Simulation summary

r2SCAN+rVV10 gives GeH4 adsorbed on the bare (111) facet of Rh (coverage 1.01 per nm², reacted: split into GeH (on Rh) and 3 × H (on Rh), 3 Ge-H bonds opened) (remark: this method missed its lab check) a reaction energy for chemisorption from the gas, with reaction at the surface (negative = exothermic) of -3.99 eV.
ωB97M-V//r2SCAN+rVV10 predicts that Si2H6(ads) on dehydrated amorphous SiO2, 1.4 free OH per 100 Å², strained Si exposed (coverage 0.69 per nm², reacted: split into Si2H5 (on O) and H (on Si), 1 Si-H bond opened) (remark: the same calculation in r2SCAN+rVV10 missed its lab check; one small patch, and a learned potential made the glass; the surface is metastable, as it has a lower form; other products may be lower) has a reaction energy for chemisorption from the gas, with reaction at the surface (negative = exothermic) of -2.82 eV.
r2SCAN+rVV10 gives C2H2 on am-Al2O3 with a surface OH concentration of 7.2×10¹⁴ cm⁻² (coverage 0.90 per nm², reacted: C2H3O (with OH from the surface, on Al)) (remark: not checked against measurements; one small patch, and a learned potential made the glass; the surface is metastable, as it has a lower form; other products may be lower) a reaction energy for chemisorption from the gas, with reaction at the surface (negative = exothermic) of -0.80 eV.
RPBE-D3//r2SCAN+rVV10 predicts that SiH3(NEt2) adsorbed on bare Si(100), with buckled dimers (p(2×2)) (coverage 0.85 per nm², reacted: split into SiH3 (on Si) and C4H10N (on Si), 1 Si-N bond opened) (remark: the same calculation in r2SCAN+rVV10 missed its lab check; other products may be lower) has a reaction energy for chemisorption from the gas, with reaction at the surface (negative = exothermic) of -2.28 eV.
RPBE predicts that OH at the θ-TaN(0001) surface, fully NH-terminated on the next N sites (coverage 1.12 per nm², reacted: OH2 (with H from the surface, unbound)) (remark: not checked against measurements; an idealized termination; other products may be lower) has a reaction energy for chemisorption from the gas, with reaction at the surface (negative = exothermic) of -2.33 eV.
r2SCAN+rVV10 gives acetic acid adsorbed on amorphous HfO2 with 6.7 F per nm² (coverage 0.84 per nm², reacted: split into C2H3O2 (on Hf) and H (on O), 1 O-H bond opened) (remark: not checked against measurements; one small patch, and a learned potential made the glass; the surface is metastable, as it has a lower form; other products may be lower) a reaction energy for chemisorption from the gas, with reaction at the surface (negative = exothermic) of -1.80 eV.
rev-vdW-DF2 gives Si2Cl6 adsorbed on W(110), with half a layer of O in threefold hollows (2×1) (coverage 0.88 per nm², reacted: split into Si2Cl4 (on O and W) and 2 × Cl (on W), 2 Si-Cl bonds opened) (remark: not checked against measurements; other products may be lower) a reaction energy for chemisorption from the gas, with reaction at the surface (negative = exothermic) of -2.41 eV.
rev-vdW-DF2//r2SCAN+rVV10 gives HBr on fluorinated β-Ga2O3(010) (2.9 terminal F and 8.7 bridging F per nm²) (coverage 0.73 per nm², reacted: split into Br (on Ga) and H (on F), 1 Br-H bond opened) (remark: not checked against measurements; the surface is metastable, as it has a lower form; other products may be lower) a reaction energy for chemisorption from the gas, with reaction at the surface (negative = exothermic) of -0.90 eV.